Compound & System & Method & Remark & Thermodynamic charge-state transition energy (+2/+1) measured from the valence band top of amorphous ZrO2 [eV] \\
\hline
V_O near the a-ZrO2/a-SiO2 interface & within a-ZrO2, 3.0 Å beyond interface 2, first shell of 4 Zr & HISS & one site in one model; one charge is only metastable; the glass itself may hold the carrier; a lower structure may be missing; the same calculation in HSE06 missed its lab check & 5.90 \\